First-principles data

adsorbed Ag monomer on Pt(111) stretched biaxially by 1.5%; PBEsol (remark: the same calculation in r2SCAN+rVV10 missed its lab check on metal adatoms); adsorption energy relative to the free atom (negative = bound): -2.957 eV